When CsKAuTeCl (Cmc2_1, no. 36) is calculated with DFT-r2SCAN (remark: without spin-orbit coupling), the computed energy band gap is 0.00 eV. We ran optB86b-vdW on TaMoSe (P4/nmm, no. 129) and found that its net spin moment is 0.00 μ_B/atom. When Ta6W5Sn2 (P4/mmm, no. 123) is calculated with DFT-r2SCAN, the ΔE vs. competing phases is 43 meV per atom and the electronic density of states at the Fermi level N(E_F) is 0.71 per eV per atom. When CoRu3 (P6_3/mmc, no. 194) is calculated with DFT-r2SCAN, the largest atomic magnetic moment is 1.34 Bohr magnetons, the μ_0M is 0.00 T, the absolute spin polarisation at the Fermi level is 0.00 % and the ferromagnetic stabilization energy relative to the lowest competing magnetic order is -36 meV per magnetic atom.